DFT results

We ran vdW-DF-C09 on a sheet of WSSe (+4% uniaxial strain along a shortest lattice vector) and found that its ionisation energy is 5.6 eV.
We ran PBE on a freestanding sheet of Ga₂Sb₂S₃Te₃ (same cell size and shape as Sc₂Sb₂S₃Te₃) (remark: doubtful) and found that its ionisation energy is 4.8 eV.
We ran PBE on a freestanding sheet of tin(II) selenide (SnSe) (same cell size and shape as PbSe) and found that its ionisation energy is 4.5 eV.
We ran r2SCAN on a sheet of GeSe (+1% biaxial strain in its plane) and found that its ionisation energy is 4.4 eV.
We ran PBE on a freestanding sheet of Pb₂Si₄As₃P₃ (same cell size and shape as Si₄Ge₂As₃P₃) (remark: doubtful) and found that its ionisation energy is 5.0 eV.
We ran BLYP on a freestanding sheet of WAsBr (remark: doubtful) and found that its ionisation energy is 5.4 eV.
We ran HSE06 on a freestanding sheet of molybdenum diselenide (MoSe₂) and found that its ionisation energy is 5.8 eV.
When a freestanding sheet of ZrTiSnSe₆ is calculated with LDA (remark: doubtful), the ionisation energy is 5.6 eV.
When a freestanding sheet of Pt₃TeS₂Se₃ (isotropic in-plane strain of +1%) is calculated with rSCAN, the ionisation energy is 6.0 eV.
We ran r2SCAN+rVV10 on a freestanding sheet of Bi₅SbTe₉ (isotropic in-plane strain of -0.5%) and found that its ionisation energy is 5.4 eV.
We ran r2SCAN+SOC on a freestanding sheet of ordered W₀.₅Mo₀.₅Se₂ and found that its ionisation energy is 5.3 eV.
When a freestanding sheet of CdGeCl₆ is calculated with PBEsol, the ionisation energy is 7.7 eV.
We ran PBE on a freestanding sheet of Pt₃S₃Te₂Se (isotropic in-plane strain of +2%) (remark: doubtful) and found that its ionisation energy is 5.0 eV.
When a freestanding sheet of BiSb₅Te₉ (uniaxially strained in-plane by +2%, normal to a shortest lattice vector, remaining dimensions unchanged) is calculated with HSE06@PBE, the ionisation energy is 5.3 eV.
We ran PBE on a freestanding sheet of SnGeSeTe (remark: doubtful) and found that its ionisation energy is 4.2 eV.
We ran r2SCAN on a freestanding sheet of PtPdS₄ (isotropic in-plane strain of +1.5%) and found that its ionisation energy is 6.5 eV.
We ran r2SCAN on a freestanding sheet of nickel dichloride (NiCl₂) (isotropic in-plane strain of +1.2%) and found that its ionisation energy is 7.4 eV.
We ran PBEsol on a freestanding sheet of cadmium(II) iodide (CdI₂) (isotropic in-plane strain of -1.5%) and found that its ionisation energy is 6.2 eV.
We ran PBE on a freestanding sheet of As₄P₃I₃ (isotropic in-plane strain of +1%) (remark: doubtful) and found that its ionisation energy is 5.4 eV.
We ran PBEsol on a freestanding sheet of Sb₂O₂ClBr and found that its ionisation energy is 6.7 eV.
When a freestanding sheet of BiSbTe₃ (isotropic in-plane strain of +1.6%) is calculated with r2SCAN+rVV10, the ionisation energy is 5.4 eV.
When a freestanding sheet of ordered SiAs₀.₅P₀.₅ (isotropic in-plane strain of -1%) is calculated with AM05, the ionisation energy is 5.4 eV.
When a sheet of SnCdBi4Te8 is calculated with PBEsol (remark: doubtful), the ionisation energy is 5.3 eV.
We ran PBEsol on a freestanding sheet of bismuth trichloride (BiCl₃) and found that its ionisation energy is 7.7 eV.
When a freestanding sheet of titanium tribromide (TiBr₃) (isotropic in-plane strain of +1.5%) is calculated with MS2, the ionisation energy is 5.6 eV.
We ran PBEsol on a freestanding sheet of tungsten disulphide (WS₂) and found that its ionisation energy is 5.7 eV.
We ran PBEsol on a sheet of Cr2IBr5 (+2% biaxial strain in its plane) (remark: doubtful) and found that its ionisation energy is 6.1 eV.
We ran PBEsol on a freestanding sheet of Zn₂PBr (uniaxially strained by -0.75% along a shortest lattice vector) (remark: doubtful) and found that its ionisation energy is 4.2 eV.
When a freestanding sheet of gallium(II) sulfide (GaS) (uniaxially strained in-plane by +1%, normal to a shortest lattice vector) is calculated with RPBE, the ionisation energy is 6.0 eV.
When a freestanding sheet of AlGa₅Se₆ is calculated with PBEsol (remark: doubtful), the ionisation energy is 5.8 eV.
When a freestanding sheet of germanium dibromide (GeBr₂) is calculated with HSE06@PBE, the ionisation energy is 6.9 eV.
When a sheet of GeTe is calculated with HSE03, the ionisation energy is 4.1 eV.